First-principles data

We ran r2SCAN+rVV10 on a shorted capacitor of tetragonal (P4mm) BaTiO3 (001) between Pt(001) electrodes (17 cation planes thick, ending in TiO2, fcc Pt strained to fit the film, abrupt single-domain model, with Al in place of all the outermost cations at its top interface, polarized toward the top interface) (remark: not checked against measurements) and found that its out-of-plane strain in the film's middle (relative to the bulk at the same in-plane lattice) is -0.5 % and its mean out-of-plane polar cation-anion offset in the bulk is 0.14 Å.